Computed values

PBEsol+D3(BJ) run on In4N3Sb [#25] (remark: doubtful: it includes the strain energy of another functional's geometry) finished: enthalpy of formation = 0.13 eV per atom
MACE-MPA-0 (machine-learned potential) run on Cs4Ba3Na5 intermetallic [#38] (remark: doubtful: it relaxed to a cell whose proportions differ from the given one's by over 8%) finished: enthalpy of formation = 0.09 eV per atom
PBE run on InSc3Al2N6 [Cm] finished: enthalpy of formation = -1.22 eV per atom
r2SCAN run on W6Mo intermetallic [#12] (remark: doubtful: it includes the strain energy of another functional's geometry) finished: enthalpy of formation = 0.00 eV per atom